Within DFT-r2SCAN, an O vacancy with added NH near the interface of amorphous SiO2 on amorphous InGaZnO4 (1.2 Å into the amorphous InGaZnO4 from interface 2) (remark: one site in one model; shallow levels aren't counted) is found to have a stable defect charge from VBM to CBM of amorphous InGaZnO$_4$ of 0.00 e.